Simulation summary

[DFT-LDA] In5PAs4 (space group I-4m2), +1.5% uniaxial strain along [110]: E_strain = 0.977 meV/atom, uniaxial tensile stress (negative in compression) = 0.796 GPa
[PET-OMat-S+D3(BJ) (machine-learned potential)] AlN, +2.4% uniaxial deformation along [11-20]: E_strain = 5.895 meV/atom, uniaxial tensile stress (negative in compression) = 7.288 GPa
[PET-OMat-S (machine-learned potential)] ordered Mg₀.₂₅Zn₀.₇₅O (space group R3m), uniaxially strained by +3% along [1-100], zero transverse strain: E_strain = 6.848 meV/atom, uniaxial tensile stress (negative in compression) = 5.876 GPa
[EAM (force field)] ordered W₀.₂₅Mo₀.₇₅ (space group R-3m), -1.2% uniaxial deformation along [1-100]: E_strain = 2.450 meV/atom, uniaxial tensile stress (negative in compression) = -4.179 GPa
[DFT (PBE)] ordered Na₃.₅Li₀.₅B₂O₅ (space group P1), -2% equibiaxial strain in (001): E_strain = 2.010 meV/atom, mean in-plane normal stress in the tension-positive convention = -1.242 GPa
[non-SCC DFTB (tight binding)] SiO₂ (space group P6₂22), +3% equibiaxial strain in (0001): E_strain = 10.03 meV/atom, mean in-plane normal stress in the tension-positive convention = 4.133 GPa
[DFT (PBEsol)] CaTiMoO₆ (space group P312), -1% uniaxial deformation along [0001]: E_strain = 0.459 meV/atom, uniaxial tensile stress (negative in compression) = -0.928 GPa
[SevenNet-0 (machine-learned potential)] ZrNiSi2 (space group Pmn21), +1.5% biaxial strain in the (100) plane, other dimensions held: E_strain = 5.776 meV/atom, mean in-plane normal stress in the tension-positive convention = 4.039 GPa
[DFT (PBE)] TiSiO₄ (space group Cmmm), +1.6% equibiaxial strain in (010): E_strain = 9.909 meV/atom, mean in-plane normal stress in the tension-positive convention = 10.72 GPa
[DFT (PBEsol)] CeYCo₆B₄ (space group P6/mmm), +1.5% equibiaxial strain in (0001) (remark: doubtful): E_strain = 4.721 meV/atom
[SevenNet-0 (machine-learned potential)] ordered Hf₀.₂₅Zr₀.₇₅C (space group Pm-3m), +1% uniaxial deformation along [111]: E_strain = 1.290 meV/atom, uniaxial tensile stress (negative in compression) = 3.194 GPa
[rigid-ion Morse (force field)] ordered Mg₀.₇₅Zn₀.₂₅O (space group Pm-3m), under biaxial strain of +1.6% in the (001) plane, other dimensions fixed: E_strain = 5.752 meV/atom, mean in-plane normal stress in the tension-positive convention = 5.800 GPa
[DFT (PBE)] cubic BaTiO3 (space group Pm-3m), +0.75% shear strain between [110] and [001] (remark: doubtful: it includes the strain energy of another functional's geometry): E_strain = 0.306 meV/atom
[SevenNet-0 (machine-learned potential)] ordered Ga₀.₆Al₀.₄P (space group Cm), -1% uniaxial deformation along [100]: E_strain = 0.587 meV/atom, uniaxial tensile stress (negative in compression) = -0.889 GPa
[PET-OMat-S (machine-learned potential)] ScTaMn₄ (space group P-6m2), +2.4% equibiaxial strain in (0001): E_strain = 10.67 meV/atom, mean in-plane normal stress in the tension-positive convention = 5.010 GPa
[rigid-ion Morse (force field)] TiSi₂O₆ (space group C2), under biaxial strain of -3% in the (001) plane, other dimensions fixed: E_strain = 5.851 meV/atom, mean in-plane normal stress in the tension-positive convention = -2.318 GPa